Computed values

Sr4Al6O12Se [I-43m], at 300 K by r2SCAN -> lattice contribution to the thermal conductivity 1.8 W/mK, κL (isotopically pure) 1.8 W/mK, lattice thermal conductivity at a crystallite size of 100 nm 1.6 W/mK, phonon thermal diffusivity Dph 1.1 mm²/s, CV/V 1.70 MJ/(m³ K), heat-capacity-weighted anharmonic phonon linewidth as a percentage of frequency 3.8
monoclinic YPaSe₄ [C2/m], at 300 K by r2SCAN+rVV10 -> lattice thermal conductivity along the a axis 3.4 W/mK, lattice contribution to the b-axis thermal conductivity 9.6 W/mK, lattice thermal conductivity along [001] 8.2 W/mK
orthorhombic YAsS₃ [Ama2], at 300 K by r2SCAN+rVV10 -> lattice contribution to the thermal conductivity 1.3 W/mK, κL (isotopically pure) 1.3 W/mK, lattice thermal conductivity at a crystallite size of 100 nm 1.0 W/mK, phonon thermal diffusivity Dph 0.89 mm²/s, CV/V 1.41 MJ/(m³ K), heat-capacity-weighted anharmonic phonon linewidth as a percentage of frequency 3.5
trigonal Sc₂Te₃ [P-31c], at 300 K by r2SCAN+rVV10 -> lattice thermal conductivity along the a axis 3.6 W/mK, lattice contribution to the b-axis thermal conductivity 3.6 W/mK, lattice thermal conductivity along [001] 2.9 W/mK
Na4CdP2 [R-3m], at 300 K by r2SCAN+rVV10 -> lattice contribution to the thermal conductivity 2.5 W/mK, κL (isotopically pure) 2.5 W/mK, lattice thermal conductivity at a crystallite size of 100 nm 1.9 W/mK, phonon thermal diffusivity Dph 1.7 mm²/s, CV/V 1.50 MJ/(m³ K), heat-capacity-weighted anharmonic phonon linewidth as a percentage of frequency 3.5
monoclinic Ba₆Te₃SeS₂ [C2/m], at 600 K by r2SCAN+rVV10 -> lattice thermal conductivity along the a axis 1.7 W/mK, lattice contribution to the b-axis thermal conductivity 1.6 W/mK, lattice thermal conductivity along [001] 1.8 W/mK
1T-PtSe₂, at 300 K by r2SCAN+rVV10 -> lattice contribution to the thermal conductivity 37 W/mK, κL (isotopically pure) 39 W/mK, lattice thermal conductivity at a crystallite size of 100 nm 18 W/mK, phonon thermal diffusivity Dph 20 mm²/s, CV/V 1.85 MJ/(m³ K), heat-capacity-weighted anharmonic phonon linewidth as a percentage of frequency 0.31; vs observed: thermal conductivity = 38.9 W/(m K) (in the basal plane, 42 nm thick flake, from Eg mode, optothermal Raman)
tetragonal BaDy₂PdO₅ [P4/mbm], at 600 K by r2SCAN -> lattice thermal conductivity along the a axis 1.7 W/mK, lattice contribution to the b-axis thermal conductivity 1.7 W/mK, lattice thermal conductivity along [001] 2.2 W/mK
SrGeOS2 [P212121], at 300 K by r2SCAN -> lattice thermal conductivity along the a axis 2.0 W/mK, lattice contribution to the b-axis thermal conductivity 1.2 W/mK, lattice thermal conductivity along [001] 1.1 W/mK
rhombohedral Ba₂Mg(BO₃)₂ [R-3m], at 600 K by r2SCAN -> lattice contribution to the thermal conductivity 1.6 W/mK, κL (isotopically pure) 1.7 W/mK, lattice thermal conductivity at a crystallite size of 100 nm 1.6 W/mK, phonon thermal diffusivity Dph 0.56 mm²/s, CV/V 2.90 MJ/(m³ K), heat-capacity-weighted anharmonic phonon linewidth as a percentage of frequency 6.2
rhombohedral GaCrF₆ [R-3], at 600 K by r2SCAN+U -> lattice contribution to the thermal conductivity 6.3 W/mK, κL (isotopically pure) 6.3 W/mK, lattice thermal conductivity at a crystallite size of 100 nm 5.2 W/mK, phonon thermal diffusivity Dph 1.9 mm²/s, CV/V 3.35 MJ/(m³ K), heat-capacity-weighted anharmonic phonon linewidth as a percentage of frequency 3.8
orthorhombic BiCuZrS₄ [Imma], at 300 K by r2SCAN -> lattice contribution to the thermal conductivity 2.3 W/mK, κL (isotopically pure) 2.3 W/mK, lattice thermal conductivity at a crystallite size of 100 nm 1.4 W/mK, phonon thermal diffusivity Dph 1.3 mm²/s, CV/V 1.72 MJ/(m³ K), heat-capacity-weighted anharmonic phonon linewidth as a percentage of frequency 4.7
orthorhombic In₅P₃S₃ [Pmm2], at 300 K by r2SCAN+rVV10 -> lattice thermal conductivity along the a axis 8.9 W/mK, lattice contribution to the b-axis thermal conductivity 3.6 W/mK, lattice thermal conductivity along [001] 4.8 W/mK
As2SeS2 [P21/c], at 300 K by r2SCAN+rVV10 -> lattice thermal conductivity along the a axis 0.85 W/mK, lattice contribution to the b-axis thermal conductivity 1.3 W/mK, lattice thermal conductivity along [001] 2.3 W/mK
tetragonal CrSnIrO₆ [P4₂nm], at 300 K by r2SCAN+U -> lattice thermal conductivity along the a axis 30 W/mK, lattice contribution to the b-axis thermal conductivity 30 W/mK, lattice thermal conductivity along [001] 38 W/mK
tetragonal LaPS₄ [I4₁/acd], at 300 K by r2SCAN+rVV10 -> lattice thermal conductivity along the a axis 2.3 W/mK, lattice contribution to the b-axis thermal conductivity 2.3 W/mK, lattice thermal conductivity along [001] 2.4 W/mK
ZnAl2Se4 [I-4], at 600 K by r2SCAN -> lattice thermal conductivity along the a axis 4.1 W/mK, lattice contribution to the b-axis thermal conductivity 4.1 W/mK, lattice thermal conductivity along [001] 5.0 W/mK
rhombohedral Mg₂SeBr₂ [R-3m], at 300 K by r2SCAN+rVV10 -> lattice contribution to the thermal conductivity 3.6 W/mK, κL (isotopically pure) 3.7 W/mK, lattice thermal conductivity at a crystallite size of 100 nm 2.8 W/mK, phonon thermal diffusivity Dph 2.2 mm²/s, CV/V 1.63 MJ/(m³ K), heat-capacity-weighted anharmonic phonon linewidth as a percentage of frequency 3.6
cubic Fe₅Al₈ [I-43m], at 600 K by r2SCAN (remark: metallic, and in good metals electrons carry most of the heat; the lattice part leaves out scattering by electrons, so may be too high) -> lattice contribution to the thermal conductivity 1.5 W/mK, κL (isotopically pure) 1.5 W/mK, lattice thermal conductivity at a crystallite size of 100 nm 1.4 W/mK, phonon thermal diffusivity Dph 0.48 mm²/s, CV/V 3.04 MJ/(m³ K), heat-capacity-weighted anharmonic phonon linewidth as a percentage of frequency 6.6
rhombohedral Lu₆IrO₁₂ [R-3], at 300 K by r2SCAN -> lattice contribution to the thermal conductivity 4.1 W/mK, κL (isotopically pure) 4.1 W/mK, lattice thermal conductivity at a crystallite size of 100 nm 2.8 W/mK, phonon thermal diffusivity Dph 1.6 mm²/s, CV/V 2.58 MJ/(m³ K), heat-capacity-weighted anharmonic phonon linewidth as a percentage of frequency 2.1
orthorhombic KNd₂CuS₄ [Cmcm], at 600 K by r2SCAN -> lattice thermal conductivity along the a axis 1.4 W/mK, lattice contribution to the b-axis thermal conductivity 0.82 W/mK, lattice thermal conductivity along [001] 0.93 W/mK
monoclinic RbLaW₂O₈ [C2/m], at 300 K by r2SCAN -> lattice thermal conductivity along the a axis 2.3 W/mK, lattice contribution to the b-axis thermal conductivity 2.4 W/mK, lattice thermal conductivity along [001] 2.4 W/mK
orthorhombic SrCaMgBi₂ [Cmc2₁], at 600 K by r2SCAN+rVV10 -> lattice thermal conductivity along the a axis 1.1 W/mK, lattice contribution to the b-axis thermal conductivity 0.68 W/mK, lattice thermal conductivity along [001] 0.54 W/mK
α-LiFe₅O₈, at 600 K by r2SCAN+U -> lattice contribution to the thermal conductivity 6.3 W/mK, κL (isotopically pure) 6.3 W/mK, lattice thermal conductivity at a crystallite size of 100 nm 3.7 W/mK, phonon thermal diffusivity Dph 1.7 mm²/s, CV/V 3.70 MJ/(m³ K), heat-capacity-weighted anharmonic phonon linewidth as a percentage of frequency 5.3
Sc3AlO6 [R-3], at 300 K by r2SCAN -> lattice thermal conductivity along the a axis 18 W/mK, lattice contribution to the b-axis thermal conductivity 18 W/mK, lattice thermal conductivity along [001] 16 W/mK
CuPt-ordered InGaP2 [R3m], at 300 K by r2SCAN -> lattice contribution to the thermal conductivity 45 W/mK, κL (isotopically pure) 46 W/mK, lattice thermal conductivity at a crystallite size of 100 nm 14 W/mK, phonon thermal diffusivity Dph 28 mm²/s, CV/V 1.61 MJ/(m³ K), heat-capacity-weighted anharmonic phonon linewidth as a percentage of frequency 0.49
KNiIO6 [P312], at 600 K by r2SCAN -> lattice thermal conductivity along the a axis 6.0 W/mK, lattice contribution to the b-axis thermal conductivity 6.0 W/mK, lattice thermal conductivity along [001] 0.80 W/mK
MnGaTaO6 [P42nm], at 600 K by r2SCAN+U -> lattice contribution to the thermal conductivity 4.9 W/mK, κL (isotopically pure) 4.9 W/mK, lattice thermal conductivity at a crystallite size of 100 nm 3.7 W/mK, phonon thermal diffusivity Dph 1.3 mm²/s, CV/V 3.67 MJ/(m³ K), heat-capacity-weighted anharmonic phonon linewidth as a percentage of frequency 4.0
KNaSe [Pnma], at 300 K by r2SCAN+rVV10 -> lattice thermal conductivity along the a axis 1.6 W/mK, lattice contribution to the b-axis thermal conductivity 2.1 W/mK, lattice thermal conductivity along [001] 1.7 W/mK
monoclinic Pr₃Si₂O₈Cl [C2/c], at 600 K by r2SCAN -> lattice thermal conductivity along the a axis 1.1 W/mK, lattice contribution to the b-axis thermal conductivity 1.1 W/mK, lattice thermal conductivity along [001] 1.4 W/mK
hexagonal CoRu₇ [P-6m2], at 600 K by r2SCAN (remark: metallic, and in good metals electrons carry most of the heat; the lattice part leaves out scattering by electrons, so may be too high) -> lattice thermal conductivity along the a axis 8.4 W/mK, lattice contribution to the b-axis thermal conductivity 8.4 W/mK, lattice thermal conductivity along [001] 12 W/mK
orthorhombic Cr₂SnTeO₈ [Cmmm], at 300 K by r2SCAN+U -> lattice thermal conductivity along the a axis 34 W/mK, lattice contribution to the b-axis thermal conductivity 26 W/mK, lattice thermal conductivity along [001] 47 W/mK